DFT results

## ordered Sc0.25Ga0.25Al0.5N (space group Pm)
MACE-MPA-0 (machine-learned potential) results
Voigt–Reuss–Hill shear modulus: 76.53 GPa
polycrystalline Young's modulus (Hill): 197.8 GPa

## Ga4P3Sb (space group Amm2), on the lattice of In4P3Sb
SevenNet-l3i5 (machine-learned potential) results
Voigt–Reuss–Hill shear modulus: 25.41 GPa
polycrystalline Young's modulus (Hill): 44.68 GPa
isotropic Poisson ratio (VRH): -0.121
longitudinal sound velocity v_l (polycrystalline): 3.599 km s⁻¹
aggregate shear-wave velocity V_S: 2.679 km s⁻¹
θ_D from elastic constants: 279.4 K

## SrZrPd4Si4 (space group P4mm)
MACE-MPA-0 (machine-learned potential) results
Voigt–Reuss–Hill shear modulus: 32.26 GPa
polycrystalline Young's modulus (Hill): 88.58 GPa
elastic stiffness constant C11: 166.9 GPa
elastic stiffness constant C12: 73.70 GPa
elastic stiffness constant C13: 102.7 GPa
elastic stiffness constant C33: 153.0 GPa

## Al4NiAg2Co (space group I4mm)
SevenNet-l3i5 (machine-learned potential) results
Voigt–Reuss–Hill shear modulus: 20.87 GPa
polycrystalline Young's modulus (Hill): 59.60 GPa
elastic stiffness constant C11: 200.1 GPa
elastic stiffness constant C12: 86.92 GPa
elastic stiffness constant C13: 129.6 GPa
elastic stiffness constant C33: 151.8 GPa